Calculated properties

formula  symmetry  method  result
Sr2CuGe2Si  Fmmm, no. 69  r²SCAN  Ge quadrupolar coupling constant C_Q (absolute value) 28.8 MHz; highest NQR transition frequency for Ge 4.78 MHz; electric field gradient V_zz at Si 2.65 ×10²¹ V/m²; EFG asymmetry (Si) 0.05
SrCuPuO5  C2/c, no. 15  r2SCAN+U  Cu quadrupolar coupling constant C_Q (absolute value) 53.1 MHz; highest NQR transition frequency for Cu 26.8 MHz
MgZr2Ta  Pmmm, no. 47  r²SCAN  Zr quadrupolar coupling constant C_Q (absolute value) 10.5 MHz; highest NQR transition frequency for Zr 3.04 MHz; electric field gradient V_zz at Ta -21.3 ×10²¹ V/m²; EFG asymmetry (Ta) 0.71; Ta quadrupolar coupling constant C_Q (absolute value) 1629 MHz; highest NQR transition frequency for Ta 331 MHz
HfNb2Sb  Cmcm, no. 63  r²SCAN  Sb quadrupolar coupling constant C_Q (absolute value) 28.4 MHz; highest NQR transition frequency for Sb 7.66 MHz
Cu6Zn2Al  C2/m, no. 12  r²SCAN  Al quadrupolar coupling constant C_Q (absolute value) 1.63 MHz; highest NQR transition frequency for Al 0.484 MHz
La2SbS5  Pbam  r²SCAN  Sb quadrupolar coupling constant C_Q (absolute value) 12.3 MHz; highest NQR transition frequency for Sb 3.46 MHz
Ba3Cr2SbO9  Ama2  r2SCAN+U  Sb quadrupolar coupling constant C_Q (absolute value) 17.5 MHz; highest NQR transition frequency for Sb 4.80 MHz
Ca4In2O  I4_1/amd, no. 141  r²SCAN  O quadrupolar coupling constant C_Q (absolute value) 0.776 MHz; highest NQR transition frequency for O 0.233 MHz
MgRu2Sb2  I4/mmm, no. 139  r²SCAN  Ru quadrupolar coupling constant C_Q (absolute value) 4.53 MHz; highest NQR transition frequency for Ru 1.36 MHz; electric field gradient V_zz at Sb 8.58 ×10²¹ V/m²; EFG asymmetry (Sb) 0.00; Sb quadrupolar coupling constant C_Q (absolute value) 113 MHz; highest NQR transition frequency for Sb 33.8 MHz
Zr2TiRu5B2  P4/mbm, no. 127  r²SCAN  Ti quadrupolar coupling constant C_Q (absolute value) 4.47 MHz; highest NQR transition frequency for Ti 0.958 MHz; electric field gradient V_zz at B 0.06 ×10²¹ V/m²; EFG asymmetry (B) 0.70; B quadrupolar coupling constant C_Q (absolute value) 0.058 MHz; highest NQR transition frequency for B 0.031 MHz
Cs2MgNp2S6  C2/m, no. 12  r2SCAN+rVV10  Mg quadrupolar coupling constant C_Q (absolute value) 1.21 MHz; highest NQR transition frequency for Mg 0.328 MHz
RbAg2ICl6  P1, no. 1  r2SCAN+rVV10  I quadrupolar coupling constant C_Q (absolute value) 2800 MHz; highest NQR transition frequency for I 840 MHz
BaCuBi  P-6m2, no. 187  r2SCAN+rVV10  Cu quadrupolar coupling constant C_Q (absolute value) 44.0 MHz; highest NQR transition frequency for Cu 22.0 MHz; electric field gradient V_zz at Bi -21.4 ×10²¹ V/m²; EFG asymmetry (Bi) 0.00; Bi quadrupolar coupling constant C_Q (absolute value) 219 MHz; highest NQR transition frequency for Bi 36.4 MHz
CuAlSiSe4  I-4  r²SCAN  Al quadrupolar coupling constant C_Q (absolute value) 0.330 MHz; highest NQR transition frequency for Al 0.099 MHz; electric field gradient V_zz at Si 0.11 ×10²¹ V/m²; EFG asymmetry (Si) 0.00; electric field gradient V_zz at Se 23.9 ×10²¹ V/m²; EFG asymmetry (Se) 0.93
Mn2AsP  P-6m2  r²SCAN  As quadrupolar coupling constant C_Q (absolute value) 2.72 MHz; highest NQR transition frequency for As 1.36 MHz; electric field gradient V_zz at P 3.19 ×10²¹ V/m²; EFG asymmetry (P) 0.00
KDP (monobasic potassium phosphate)  I-42d, no. 122  r²SCAN  O quadrupolar coupling constant C_Q (absolute value) 5.63 MHz; highest NQR transition frequency for O 1.60 MHz